| Formula | Space group | System | Functional | Remark | Result |
|---|---|---|---|---|---|
| AlN | - | Va_N–Zn_Al, charge +1, spin 1/2, about Cs symmetry, nucleus: Al with 4 N at 1.87 to 1.92 Å, 2.99 Å from the atom with the most spin, mean of 2 alike | PBEsol on HSE06 geometries | the sign means little, as η is near 1 | quadrupole coupling eQVzz/h of ²⁷Al -3.09 MHz |
| α-Al2O3 | R-3c | Ca on Al's site next to N on O's site, charge +1, spin 1/2, about C1 symmetry, nucleus: Al with 6 O at 1.80 to 2.03 Å, 3.47 Å from the atom with the most spin | DD-PBE0 on HSE06 geometries | this charge is never the stable one | quadrupole coupling eQVzz/h of ²⁷Al -4.71 MHz; net spin on the atom (in its Voronoi cell) 0.001 electrons |